Ta3WN4 (P-6m2)
functional: HSE06
mean atomic volume: 10.5 A^3/atom

ordered Ge0.8Sn0.1Si0.1 (Cm)
functional: r2SCAN+rVV10
remark: doubtful: it includes the strain energy of another functional's geometry
ΔEf: 0.03 eV per atom

A15 Mo3Ir
functional: HSE06
remark: doubtful: it includes the strain energy of another functional's geometry
ΔEf: -0.06 eV per atom

Sr2AuAs (R3m)
functional: PBEsol
remark: without LO-TO splitting
top zone-centre optical mode: 155 cm⁻¹